Computed values

| Compound | Space group | Method | Mean Bader charge (Na) [e] | Mean Bader charge (Pd) [e] | Mean Bader charge (As) [e] | Mean Bader charge (O) [e] |
|---|---|---|---|---|---|---|
| NaPdO(AsO4) | C2/c, no. 15 | r²SCAN | 0.89 | 1.58 | 2.78 | -1.05 |